DFT results

CsScTe2 (R-3m) was studied in r²SCAN+rVV10, where its enthalpy of formation equals -1.48 eV/atom.